Crystal & Space group & System & Theory & Calculated energy band gap [eV] & experiment \\
\hline
monoclinic K$_2$TaNbO$_6$ & Cm & -1% [001] uniaxial strain & DD-r²SCANH & 4.19 & unstrained KTa0.5Nb0.5O3 (alloy): band gap = 3.6 eV \\
monoclinic ScTaS$_4$ & P2/m & (100) in-plane biaxial strain of +0.8% & HISS+SOC & 1.17 & - \\